First-principles data

A surface Si atom (bonded to 3 Si, and to Si of the adsorbate; 0.1 Å above the adsorbate-free surface's top heavy atom) beside the adsorbed product of the step Si-H* + SiMe3(NMe2) → Si-SiMe3* + HNMe2 on Si(100)-(2×1), with one H on each dimer atom (coverage 0.85 per nm²) was studied in PBEsol ΔSCF on r2SCAN+rVV10 geometries (remark: its lab check passed, but had no case like this; the product may have lower forms), where its core-level Si 2p3/2 binding energy (from the vacuum level of the adsorbate-free surface, calibrated to one measured line) equals 103.94 eV and its core-level Si 2p3/2 binding-energy shift (relative to the substrate's own line) equals -0.05 eV.
Within PBEsol ΔSCF on r2SCAN+rVV10 geometries, a surface Si atom (bonded to 3 O, and to C of the adsorbate; 1.4 Å below the adsorbate-free surface's top heavy atom) beside reacted AlMe3 (split into C2H6Al (on O) and CH3 (on Si)) on surface of dried amorphous SiO$_2$, with exposed Si atoms under strain and 1.4 free OH per square nanometre (surface coverage 0.69 nm⁻²) (remark: its lab check passed, but had no case like this; one small patch, and a learned potential made the glass; the surface is metastable, as it has a lower form; other products may be lower) is found to have a core-level Si 2p3/2 binding energy (from the vacuum level of the adsorbate-free surface, calibrated to one measured line) of 108.46 eV and a core-level Si 2p3/2 binding-energy shift (relative to the substrate's own line) of -0.11 eV.
A surface Si atom (bonded to 3 Co and 2 Si, and to Cl and Zr of the adsorbate; 0.1 Å below the adsorbate-free surface's top heavy atom; one of 2 alike) beside reacted ZrCl4 (split into Cl3Zr (on Co and Si) and Cl (on Co and Si)) on adsorbate-free (111) surface of CoSi$_2$ with Si/Co/Si as its top three atomic layers (surface coverage 0.91 nm⁻²) was studied in PBEsol ΔSCF on r2SCAN+rVV10 geometries (remark: its lab check passed, but had no case like this; other products may be lower), where its core-level Si 2p3/2 binding energy (from the Fermi level, calibrated to one measured line) equals 99.67 eV and its core-level Si 2p3/2 binding-energy shift (relative to the substrate's own line) equals 0.10 eV.
Within RPBE ΔSCF on r2SCAN+rVV10 geometries, a surface Si atom (bonded to 4 Ni and Si, and to Sn of the adsorbate; level with the adsorbate-free surface's top heavy atom) beside intact adsorbed SnCl4 on bare Pnma-NiSi(010) (shortest cell edge along b) (surface coverage 0.89 nm⁻²) (remark: its lab check passed, but had no case like this; the thin slab distorts; the surface is metastable, as it has a lower form; partly dissociated, with a bond stretched by over 18%; at best metastable, as a reacted form is lower) is found to have a core-level Si 2p3/2 binding energy (from the Fermi level, calibrated to one measured line) of 99.51 eV and a core-level Si 2p3/2 binding-energy shift (relative to the substrate's own line) of -0.16 eV.